Calculated properties

crystal & symmetry & theory & total magnetic moment per atom [μ_B/atom] \\
\hline
Cs2LiGe3As & P213 & HSE06 & 0.00 \\
Hf-Pd-Hg compound HfPd2Hg2 & P4/nmm & r²SCAN+rVV10 & 0.00 \\
barium monoxide & F-43m & r2SCAN & 0.00 \\
hafnium molybdenum nitride (Hf11MoN16) & P2 & r²SCANh & 0.00 \\
Ti-Ga compound TiGa3 & Pm-3m & r2SCAN & 0.00 \\
lithium chromium nitride (LiCr4N5) & C2/m & r2SCAN & 0.00 \\
Ca2CuO2I2 & P4/mcc & r²SCAN+U+rVV10 & 0.00 \\
Ni3S2Se4 & Pnnm & r2SCAN & 0.00 \\